DFT results

crystal	method	lowest ω_opt(Γ) (< 0 if imaginary) [cm^-1]
half-Heusler ScAuPb	r2SCAN meta-GGA	127.4